With r2SCAN+rVV10, we obtain for Ba2BiTaO6 in R-3 a mean atomic volume of 15.6 Å³/atom. Calculations on In2S2Te in I41md with GGA-PBEsol yield a theoretical VBM–CBM gap of 1.54 eV. With HSE06, we obtain for Be2CuGaS4 in I-42m a theoretical direct band gap of 3.569 eV. Calculations on Cu4Ni2Sn3Sb3 in R32 with TM (remark: doubtful: the cell isn't fully relaxed) yield a heat of formation of -0.16 eV per atom. Calculations on CrIr3 in Pm-3m (-1.5% (110) biaxial strain) with PET-OMat-S (machine-learned potential) yield a strain energy per atom of 13.93 meV/atom and a mean biaxial stress (tension positive) of -10.96 GPa. Calculations on CdY2Ag in P4/mmm (-1.2% (001) biaxial strain) with MACE-MPA-0 (machine-learned potential) yield a strain energy per atom of 1.547 meV/atom and a mean biaxial stress (tension positive) of -0.802 GPa. With vdW-DF2, we obtain for VF4 in P21/c a net spin moment of 0.20 μB per atom. With HSE06, we obtain for TaO in R-3m (at p = 16 GPa) (remark: without LO-TO splitting) a highest Γ-point phonon frequency of 443 cm⁻¹.